Simulation summary

With r2SCAN+rVV10, we obtain for a sheet of HfSSe (space group C2/m) (1-layer) an electron affinity (EA) of 5.11 eV.

Calculations on a neutral Ge-site vacancy (VGe) (next to 1 Ge and 3 Si) in ordered Ge0.25Si0.75 (space group P3m1) (cell size N_atoms = 36) with PBE yield a mean outward displacement of first-shell atoms from the defect site of -0.445 Å and a maximum host-atom displacement of 0.551 Å.

Calculations on neutral antisite Na on the Ta sublattice (NaTa) in Ta2LiNaO4 (space group P-3m1) (-0.8% biaxial strain in the (0001) plane, 32-atom supercell) with r2SCAN yield a computed highest occupied to lowest unoccupied eigenvalue gap of 0.000 eV.

With PBE, we obtain for ordered NiGe0.5Si0.5(010) surface (space group P21/m) (t_film = 5.1 Å) a DOS within ~0.2 eV of E_F of 0.505 states/eV per atom.

Calculations on Mg4S2SeTe (space group P3m1) with HSE06@PBE yield a computed direct band gap of 2.216 eV.

Calculations on a neutral Mg-site vacancy (VMg) (site 1 of 2) in Mg2GeSiO6 (space group R3) (relative to the pure elements, supercell of 40 atoms) with PBE yield an E_form of 8.41 eV.

Calculations on Sb replacing Zr (SbZr) (site 1 of 2) in ordered Hf0.25Zr0.75O2 (space group Pmm2) (site fraction 1/6) with HSE06 yield a computed maximum gap around the Fermi energy of 2.392 eV, a computed highest occupied to lowest unoccupied eigenvalue gap of 0.929 eV, a total magnetization of the cell of 0.988 Bohr magnetons and a max. atomic spin moment m_s of 0.260 Bohr magnetons.

With PBEsol, we obtain for neutral interstitial C (C_i) in Rb2SbBr6 (rubidium hexabromoantimonate(IV)) (space group Fm-3m) (cell size N_atoms = 36) a maximum host-atom displacement of 1.353 Å.

Calculations on Mn2CoAu (space group P4/mmm) with PBE (remark: not the ground state; doubtful: it includes the strain energy of another functional's geometry) yield an E_f of 0.01 eV atom⁻¹.

With PBE, we obtain for scheelite zirconium germanate (remark: doubtful: it includes the strain energy of another functional's geometry) an E_f of -2.52 eV atom⁻¹.

Calculations on the (100) surface of FeCo2Ni2 (space group C2/m) (14.2 Å film) with MACE-MPA-0 (machine-learned potential) yield a surface formation energy of 2.41 J/m^2.

With EAM (force field), we obtain for a (111)-oriented surface of Cu (copper) (t_film = 8.3 Å) a surface formation energy of 1.24 J/m^2. Measurements on Cu (Fm-3m) find a mean surface energy of 1.7 J/m² (solid-vapor).